Calculated properties

## hydroxylated (0001) surface of α-Al₂O₃, with 15.3 nm⁻² bridging OH, one impact of a neutral 25 eV Ar atom, incident at 0° to the surface normal, trajectory 1.44 Å from H (height 0.8 Å above the top) and 0.95 Å from a top-level O, 0 K slab, depth zero at the host's highest atom and increasing inward
r2SCAN molecular dynamics results
remark: the total energy wasn't well conserved; one trajectory, not a mean
net potential-energy increase ΔEp after 1.2 fs: -0.03 eV
net potential-energy increase ΔEp after 7.1 fs: 0.03 eV
net potential-energy increase ΔEp after 13 fs: 0.85 eV
net potential-energy increase ΔEp after 19 fs: 4.42 eV
net potential-energy increase ΔEp after 22.8 fs: 7.35 eV
net potential-energy increase ΔEp after 26.9 fs: 9.09 eV

## rearranged amorphous SiO₂ with F, one impact of a neutral 25 eV Ar atom, normal incidence at 0 K, aimed 0.1 Å off the highest Si, the path missing an F 0.8 Å above the top by 0.89 Å and an Si 0.4 Å below the top by 0.10 Å, z measured downward from the host's highest atom, negative above it
r2SCAN molecular dynamics results
remark: one trajectory, not a mean; a learned potential made the glass
net potential-energy increase ΔEp after 42.8 fs: 11.21 eV
net potential-energy increase ΔEp after 62.5 fs: 12.18 eV
net potential-energy increase ΔEp after 80.1 fs: 12.14 eV
net potential-energy increase ΔEp after 97.7 fs: 12.52 eV
net potential-energy increase ΔEp after 140.2 fs: 14.68 eV
net potential-energy increase ΔEp after 181.2 fs: 11.99 eV

## copper (110) (clean starting surface, added hydrogen coverage 1.4 nm⁻²), recoil ejection of CuH from the surface, CuH kicked as a unit along the outward surface normal, shared ligands included, bound by 7 Cu-Cu and 2 H-Cu bonds, Cu 0.51 Å below the topmost atom, 0.72 nm² supercell, T = 0 K, one 4.787 eV recoil trajectory
r2SCAN molecular dynamics results
net potential-energy increase ΔEp after 151.06 fs: 3.99 eV
net potential-energy increase ΔEp after 195.06 fs: 4.12 eV

## hydroxylated monoclinic HfO2(001), with 7.6 bridging OH per nm², then modified (added HCl: 5.7 per nm²), recoil ejection of Cl from the surface, kick along the outward normal to the Cl atom, which has no covalent bonds to the surface and is outermost, 1.06 nm² cell at 0 K, one trajectory after a recoil of 5.597 eV
r2SCAN molecular dynamics results
net potential-energy increase ΔEp after 10.3 fs: 0.49 eV
net potential-energy increase ΔEp after 19.3 fs: 1.12 eV
net potential-energy increase ΔEp after 29.8 fs: 1.80 eV
net potential-energy increase ΔEp after 41.8 fs: 2.41 eV
net potential-energy increase ΔEp after 55.3 fs: 2.91 eV

## initially bare Mo(110), then modified (added Br: 1.2 per nm²), recoil ejection of MoBr from the surface, kick along the outward normal to the group MoBr as a whole with ligands that it shared with its neighbours, which has 10 Mo-Mo and 2 Br-Mo bonds to the surface and whose Mo lies 2.09 Å below the highest atom, 0.84 nm² cell at 0 K, one trajectory after a recoil of 9.467 eV
r2SCAN molecular dynamics results
net potential-energy increase ΔEp after 16.59 fs: 1.03 eV
net potential-energy increase ΔEp after 34.85 fs: 2.54 eV
net potential-energy increase ΔEp after 54.97 fs: 3.93 eV
net potential-energy increase ΔEp after 77.32 fs: 4.93 eV
net potential-energy increase ΔEp after 101.84 fs: 5.89 eV
net potential-energy increase ΔEp after 132.19 fs: 6.79 eV

## initially bare Si(100), with buckled dimers (p(2×2)), then modified (added HBr: 5.1 per nm²), recoil ejection of SiHBr from the surface, kick along the outward normal to the group SiHBr as a whole, which has 2 Si-Si bonds to the surface and whose Si lies 2.12 Å below the highest atom, 1.18 nm² cell at 0 K, one trajectory after a recoil of 10.37 eV
r2SCAN molecular dynamics results
net potential-energy increase ΔEp after 13.53 fs: 0.91 eV
net potential-energy increase ΔEp after 26.5 fs: 2.20 eV
net potential-energy increase ΔEp after 39.7 fs: 3.44 eV
net potential-energy increase ΔEp after 57.3 fs: 5.03 eV
net potential-energy increase ΔEp after 74.9 fs: 6.05 eV
net potential-energy increase ΔEp after 96.9 fs: 7.11 eV

## monolayer of MoS2, then modified (S replaced by 2 O: 2.9 per nm²), recoil ejection of MoO from the surface, MoO launched outward along the surface normal with 9.188 eV, all its atoms moving at one velocity, 1 Mo-S and 3 Mo-O surface bonds, Mo 1.53 Å below the highest atom, 1.40 nm² cell at 0 K, single run
r2SCAN molecular dynamics results
net potential-energy increase ΔEp after 148.9 fs: 6.41 eV
net potential-energy increase ΔEp after 184.9 fs: 6.61 eV
net potential-energy increase ΔEp after 232.89 fs: 6.73 eV
net potential-energy increase ΔEp after 274.89 fs: 6.69 eV

## initially bare Al(110), then modified (added Br: 4.4 per nm²), recoil ejection of AlBr from the surface, kick along the outward normal to the group AlBr as a whole, which has 7 Al-Al bonds to the surface and whose Al lies 2.31 Å below the highest atom, 0.90 nm² cell at 0 K, one trajectory after a recoil of 3.15 eV
r2SCAN molecular dynamics results
net potential-energy increase ΔEp after 23.21 fs: 0.33 eV
net potential-energy increase ΔEp after 46.58 fs: 0.90 eV
net potential-energy increase ΔEp after 73.85 fs: 1.48 eV
net potential-energy increase ΔEp after 105.02 fs: 1.90 eV
net potential-energy increase ΔEp after 147.87 fs: 2.35 eV
net potential-energy increase ΔEp after 202.41 fs: 2.66 eV

## isolated graphene monolayer, one impact of a neutral 5 eV Cl atom, normal incidence, impact parameters 1.10 and 1.11 Å to two top-layer C atoms, slab at 0 K, depth measured from the topmost host atom, positive inward
r2SCAN molecular dynamics results
remark: one trajectory, not a mean
net potential-energy increase ΔEp after 1.3 fs: -1.13 eV
net potential-energy increase ΔEp after 12.2 fs: -1.03 eV
net potential-energy increase ΔEp after 24.9 fs: 0.85 eV
net potential-energy increase ΔEp after 36.4 fs: 3.12 eV
net potential-energy increase ΔEp after 54.5 fs: 1.49 eV
net potential-energy increase ΔEp after 80.5 fs: 1.02 eV